First-principles data

## tetragonal SrCrNiP2 in I-4m2, #119, (1 0 0) face, film thickness 11.4 Å
DFT-PBEsol results
magnetic moment: 0.29 μ_B/atom

## orthorhombic YPt5Pd2 in Pbam, #55, lithium on the palladium site, substitution level 1/8
DFT-r2SCAN results
substitution energy: -0.97 eV

## rhombohedral Y2NO in R-3m, #166, (11-20) face, film thickness 10.2 Å
DFT-PBEsol results
work function: 3.03 eV

## tetragonal V2Al3 in P4/m, #83, (1 1 0) face, film thickness 8.5 Å
SevenNet-l3i5 (machine-learned potential) results
surface formation energy: 2.17 J m⁻²

## hexagonal Nb4InSiC2 in P-6m2, #187, neutral niobium vacancy (site 2 of 2), 32-atom supercell
DFT-PBEsol results
density of states within about 0.4 eV of the Fermi energy: 0.470 states/eV per atom

## monoclinic SrAg8Ga4 in C2/m, #12, neutral gallium vacancy, 26-atom supercell
DFT-r2SCAN results
density of states within about 0.4 eV of the Fermi energy: 0.319 states/eV per atom

## tetragonal CaLa2CoBi in P4/mmm, #123, neutral antisite calcium on the lanthanum sublattice, 30-atom supercell
DFT-r2SCAN results
average outward displacement of the defect's nearest neighbors: 0.244 Å
maximum host-atom displacement: 0.244 Å

## trigonal SnGeTe3 in P-31m, #162, free-standing 2D crystal, 2 layers thick
DFT (LDA) results
cleavage energy E_cl: 0.28 J m⁻²

## orthorhombic Y3Si4 in Cmcm, #63, gallium on the silicon site (next to 2 Si), substitution level 1/16
PET-OMat-S (machine-learned potential) results
substitution energy: 0.36 eV

## FeCo4Ni4 in I4/mmm, (001) surface, 6.9 Å film
DFT (LDA) results
work function: 4.66 eV

## monoclinic PdTeI2 in P21/m, #11
r2SCAN+D3(BJ) results
density of states within about 0.4 eV of the Fermi energy: 0.181 states/eV per atom

## rhombohedral FeCoPtNi in R3m, #160, (11-20) face, film thickness 7.8 Å
vdW-DF-C09 results
remark: doubtful: it includes the strain energy of another functional's geometry
surface formation energy: 2.71 J m⁻²

## MoGaO4 in I41md, (110) surface, 9.2 Å film
DFT-r2SCAN results
average distance from each atom to its closest neighbor: 1.873 Å
geometric slab thickness excluding atomic radii: 8.791 Å
minimum distance between any two atoms: 1.775 Å

## rhombohedral Hf2CN in R3m, #160, neutral hafnium vacancy (next to 1 C and 3 N), vs. pure elements, 28 atoms/cell
DFT-HSE06 results
remark: doubtful: it includes the strain energy of another functional's geometry
formation energy E_f: 3.92 eV

## LaPtAuSi2, (100)-oriented film, around 11 Å in thickness, indices relative to the ordered structure's axes, outermost Au exchanged for Cu
DFT-PBEsol results
work function: 4.04 eV

## trigonal BaBePH in P3m1, #156, (11-20) face, film thickness 6.0 Å
DFT-HSE06 results
computed band gap: 1.81 eV

## tetragonal PtNi5Se8 in I-4m2, #119, neutral native selenium interstitial, vs. pure elements, 28 atoms/cell
DFT-r2SCAN results
formation energy E_f: 2.93 eV

## orthorhombic Ba6Mg2In in Fmmm, #69
PET-MAD-S 1.6 (machine-learned potential) results
lowest optical phonon frequency at Γ (imaginary shown as negative): 40.01 cm^-1

## orthorhombic TaNbWVS8 in Pmm2, #25
HSE06+D3(BJ) results
remark: doubtful
spin polarization near the Fermi level: -13.09 %

## delta-Sb2Te
MS-PBEl results
density of states within about 0.4 eV of the Fermi energy: 0.171 states/eV per atom

## C11b Cr2Al in I4/mmm, #139, calcium on the chromium site, substitution level 1/18
r2SCAN+rVV10 results
density of states within about 0.4 eV of the Fermi energy: 0.730 states/eV per atom

## monoclinic Ag2Te3Mo3O16 in C2, #5, neutral oxygen vacancy (site 3 of 8), 24-atom supercell
mTASK results
M_tot per cell: 2.001 Bohr magnetons
highest spin magnetic moment among all atomic sites: 0.973 Bohr magnetons

## Ac4CoCl5 in Immm, (100) surface, 6.0 Å film
DFT-r2SCAN results
density of states within about 0.2 eV of the Fermi energy: 0.151 states/eV per atom

## orthorhombic Zr4AlIn in Amm2, #38
N12 results
volume per atom: 21.1 Å³ per atom

## rhombohedral Ti2VMoC4 in R3m, #160, (11-20) face, film thickness 7.5 Å
DFT-HSE06 results
density of states within about 0.2 eV of the Fermi energy: 0.243 states/eV per atom

## monoclinic Na2LaYS4 in P2/m, #10
PET-OMat-S (machine-learned potential) results
incompressibility: 41 GPa

## rhombohedral Li2Cd2PSb in R3m, #160, neutral native cadmium interstitial, 24-atom supercell
DFT-HSE06 results
computed HOMO-LUMO energy gap ΔE_HL: 0.000 eV

## Y2Ni4CuP3 in P-4m2, neutral Y-on-Cu antisite, 40-atom cell
DFT-r2SCAN results
average outward displacement of the defect's nearest neighbors: 0.157 Å
maximum host-atom displacement: 0.157 Å

## B3 LiCl, (1 1 0) face, film thickness 11.5 Å
DFT (LDA) results
electron affinity (EA): 1.94 eV

## W2Al, (11-20)-oriented film, film thickness ~13 Å, {110}-oriented with respect to the parent cubic axes, Ge in place of the outermost Al
DFT-PBEsol results
average distance from each atom to its closest neighbor: 2.621 Å
out-of-plane distance between the outermost atoms: 11.41 Å
nearest-neighbour separation between a substitutional atom and the host film: 2.803 Å

## Cu3ZnF8 in Cm, Ag substituting for Cu (site 2 of 3), 1 in 9
LDA+U results
remark: doubtful: the cells may be in different spin or electronic states, so their differences needn't come from the stated change
density of states within about 0.4 eV of the Fermi energy: 0.092 states/eV per atom
spin polarization near the Fermi level: -4.61 %
M_tot per cell: 7.003 Bohr magnetons

## rhombohedral BiCrF6 in R-3, #148, neutral native chromium interstitial, vs. pure elements, 32 atoms/cell
AM05 results
remark: doubtful: it includes the strain energy of another functional's geometry
formation energy E_f: 2.73 eV